Calculated properties

ordered Ge0.75Sn0.25 (10-10) surface in P-3m1, H-passivated thin film, t = 10.8 Å by PBE+D3(BJ) (remark: doubtful: it includes the strain energy of another functional's geometry) -> surface energy referenced to the bulk and molecular H2 0.485 J/m2
ordered InP0.5Sb0.5 in R3m, S_P defect, x_S = 25% by PBE -> unit-cell parameter a 4.506 Å, lattice parameter c 21.80 Å, ⟨d_NN⟩ (dopant site, 4-fold coordination) 2.745 Å, relative variation of the volume per atom 2.062 %
ZnBi2Se4 in R-3m, sheet, 2 layers by PBE+D3(BJ) -> cleavage energy E_cl 0.40 J/m2
Nb2W2Mo in I4/mmm by LDA -> enthalpy of formation -0.10 eV atom⁻¹